formula  case  functional  remark  result
clean (0001) surface of β-Si3N4  N atom (bonded to 2 C and Hf) of intact adsorbed Hf(NMe2)4, adsorbate coverage of 0.67 per nm²  PBEsol ΔSCF on r2SCAN+rVV10 geometries  its lab check passed, but had no case like this; the surface is metastable, as it has a lower form; partly dissociated, with a bond stretched by over 18%  N 1s BE (vs. E_vac of the adsorbate-free surface, one-point calibration to experiment) 403.59 eV; N 1s CLS relative to the substrate component 0.78 eV
(101) surface of α-cristobalite SiO2 bearing 2.4 trimethylsiloxy and 2.4 OH groups per square nanometer  N atom (in N2O; bonded to N and O) of reacted N2O (turned into CH3N2O (with CH3 from the slab, on Si)), adsorbate coverage of 0.61 per nm²  r2SCAN ΔSCF on r2SCAN+rVV10 geometries  its lab check passed, but had no case like this; one of several forms of this termination; other products may be lower  N 1s BE (vs. E_vac of the adsorbate-free surface, one-point calibration to experiment) 406.82 eV